First-principles data

* Ti6Ir5 (space group Cmmm, No. 65), (010) surface plane, 12.7 Å thick film: PET-OMat-S (machine-learned potential) surface energy 1.8 J/m^2
* RbAgF2 (space group R-3m, No. 166), (10-10) surface plane, 5.9 Å thick film: PBEsol surface energy 0.2 J/m^2
* La5NS4 (space group R-3m, No. 166), (100) surface plane, 13.6 Å thick film: SevenNet-0 (machine-learned potential) surface energy 0.9 J/m^2
* AuAg (space group Pmma, No. 51), (001) surface plane, 10.0 Å thick film: rev-vdW-DF2 (remark: doubtful: it includes the strain energy of another functional's geometry) surface energy 1.0 J/m^2
* TiVO4 (space group Pmma), (110) surface, 5.3 Å film: WC (remark: doubtful: it includes the strain energy of another functional's geometry) surface energy 1.0 J/m^2
* HfO2 (space group C2/m), (110) surface, 8.9 Å film: LAK (remark: doubtful: it includes the strain energy of another functional's geometry) surface energy 1.0 J/m^2
* Ca2CdAs2 (space group Cmc21), (100) surface, 8.6 Å film: r2SCAN+SOC (remark: doubtful: it includes the strain energy of another functional's geometry) surface energy 1.0 J/m^2
* GaAl4AsSb4 (space group Imm2, No. 44), (010) surface plane, 10.7 Å thick film: r2SCAN+rVV10 surface energy 0.8 J/m^2
* Fr3IrF6 (space group Fm-3m, No. 225), (110) surface plane, 13.6 Å thick film: r2SCAN+D3(BJ) (remark: doubtful: the cells may differ in a second way, such as a distortion that only some of them made, so their differences needn't come from the stated change) surface energy 0.3 J/m^2
* CrRh3 (space group P-6m2, No. 187), (11-20) surface plane, 4.0 Å thick film: PBEsol surface energy 2.9 J/m^2
* BaYNO (space group Pca21), (010) surface, 8.4 Å film: HISS (remark: doubtful: it includes the strain energy of another functional's geometry) surface energy 0.4 J/m^2
* Sr2Ag (space group C2/m, No. 12), (001) surface plane, 7.5 Å thick film: PET-OMat-S (machine-learned potential) surface energy 0.3 J/m^2
* Ga3BN3P (space group P3m1, No. 156), (11-20) surface plane, 4.8 Å thick film: vdW-DF2 (remark: doubtful: it includes the strain energy of another functional's geometry) surface energy 1.3 J/m^2
* Mg3PdGa2Al3 (space group P-62m, No. 189), (10-10) surface plane, 17.8 Å thick film: r2SCAN+rVV10 (remark: doubtful: it includes the strain energy of another functional's geometry) surface energy 1.2 J/m^2
* Ta2BP (space group P63/mmc), (11-20) surface, 5.0 Å film: r2SCAN+SOC (remark: doubtful: it includes the strain energy of another functional's geometry) surface energy 3.2 J/m^2
* CrB-type yttrium monosilicide (space group Cmcm, No. 63), (001) surface plane, 11.4 Å thick film: HSE06 (remark: doubtful: it includes the strain energy of another functional's geometry) surface energy 1.2 J/m^2
* YPtAg (space group Cmcm), (010) surface, 14.3 Å film: r2SCAN surface energy 1.6 J/m^2
* PtAu (space group Cmmm, No. 65), (100) surface plane, 8.3 Å thick film: r2SCAN surface energy 1.9 J/m^2
* Ni2CuAl4 (space group R-3m, No. 166), (11-20) surface plane, 10.1 Å thick film: HSE06 (remark: doubtful: it includes the strain energy of another functional's geometry) surface energy 1.5 J/m^2
* HfV2B6 (space group P6/mmm, No. 191), (10-10) surface plane, 18.2 Å thick film: mBEEF (remark: doubtful: it includes the strain energy of another functional's geometry) surface energy 3.5 J/m^2
* AgHg2BSe4 (space group I-4, No. 82), (100) surface plane, 8.6 Å thick film: PBEsol surface energy 0.3 J/m^2
* ScHfNi (space group Pnma, No. 62), (001) surface plane, 7.6 Å thick film: HSE06 (remark: doubtful: it includes the strain energy of another functional's geometry) surface energy 1.9 J/m^2
* FeCo3Ni2 (space group P3m1, No. 156), (11-20) surface plane, 3.7 Å thick film: SevenNet-0 (machine-learned potential) surface energy 2.4 J/m^2
* MgScCu2 (space group P6_3/mmc, No. 194), (10-10) surface plane, 11.4 Å thick film: r2SCAN surface energy 1.7 J/m^2